(10$\bar{1}$0) face of α-quartz SiO$_2$ carrying 7.6 vicinal silanol groups per nm², etch step (*O)SiF3 + HF(g) + NH3(g) → *OH + NH3(g) + SiF4(g) (HF breaking the last Si-O back bond, with NH3 as the proton's relay; once the site has reacted with 2 HF), 1.31 nm² surface cell
functional: transition-state theory on HSE06-D3(BJ)//r2SCAN+rVV10 with a ωB97M-V cluster correction
remark: r2SCAN+rVV10 missed its lab check on barriers; a higher saddle may lie on the way; a proton is already shared or passed in the adsorbed state; the products lie above the transition state
log10 of the rate constant in s⁻¹ for passage from the adsorbed state through the TS at 25 °C: -10.6
log10 of the rate constant in s⁻¹ for passage from the adsorbed state through the TS at 250 °C: -0.6
log10 of the rate constant in s⁻¹ for passage from the adsorbed state through the TS at 600 °C: 4.8

gallium mononitride [P6$_3$mc], recoiling N atom, B4 (wurtzite) structure, knock-on atom with 4 bonds to Ga, 192-atom box at 0 K, impulse tilted about 3° from one bond and directed towards its other end, 3° from aiming at a first neighbour, at 71° to the c axis, Ga atom at forward distance 1.9 Å and lateral offset 0.1 Å, one simulation with 29.7 eV initial kinetic energy
functional: r2SCAN molecular dynamics
potential energy increase ΔU with respect to the ideal lattice after 2.78 fs: 6.26 eV
potential energy increase ΔU with respect to the ideal lattice after 3.92 fs: 15.23 eV
potential energy increase ΔU with respect to the ideal lattice after 5.14 fs: 24.74 eV
potential energy increase ΔU with respect to the ideal lattice after 8.18 fs: 8.23 eV
potential energy increase ΔU with respect to the ideal lattice after 11.39 fs: 1.19 eV
potential energy increase ΔU with respect to the ideal lattice after 17.54 fs: 4.79 eV

P substituting for Al at the Σ5 (210)[001] symmetric tilt grain boundary in CsCl-type RuAl, substituting on the most compressed Al site, one solute atom per 1.19 nm²
functional: DFT (r2SCAN)
remark: not checked against measurements
segregation energy relative to a substitutional site in bulk RuAl (negative = favorable segregation): -0.84 eV

a-InZnO (In:Zn = 1:3), Zn atom (bonded to 4 O; 2.77 Å from the defect) at interstitial H (charge -1; as H on metal; nearest metals Zn at 1.6 Å, Zn at 1.7 Å, Zn at 2.8 Å, Zn at 3.1 Å and Zn at 3.2 Å)
functional: DFT (r2SCAN)
remark: not checked against measurements; a learned potential made the glass; usually not the lowest form at this charge; includes a lasting rearrangement of the glass; without the cell's charged background, about 0.2 eV higher per unit of positive charge; with the core hole its sign may differ
Zn 1s XPS binding energy shift (initial-state approximation) referenced to the mean of all Zn sites in the defect-free film: 0.13 eV
initial-state Zn 1s core-level shift (CLS) from the same atom's binding energy in the pristine structure: 0.26 eV